DFT results

We ran rev-vdW-DF2//r²SCAN+rVV10 on the reaction Ru(dmbd)(CO)3 → Ru(dmbd)(CO)2* + CO* (Ru(dmbd)(CO)3 = tricarbonyl(2,3-dimethylbutadiene)ruthenium) at a full inhibitor layer of 3-hexyne (bound by hexyne → C6H9* + ½ H2; 3.2 per nm²) on clean Ru(0001) (1.57 nm² cell) (remark: not checked against measurements) and found that its energy of the transition state with respect to the separated reactants is 1.59 eV, its activation energy from the adsorbed state is 1.97 eV and its reaction energy to the adsorbed products, relative to the separated reactants is -0.37 eV.